First-principles data

Calculations on orthorhombic CuZn(OH)2F2 (Fdd2) with DFT-HSE06 yield a theoretical band gap of 3.91 eV.